Calculated properties

| compound | symmetry | theory | result |
|---|---|---|---|
| GeGa4STe6 | P-3m1, #164 | TASK | density of states within about 0.4 eV of the Fermi energy 0.247 states/eV per atom |
| Ru2Ni | C2/c, #15 | PBEsol | resistivity ρ at 300 K 26 μΩ-cm |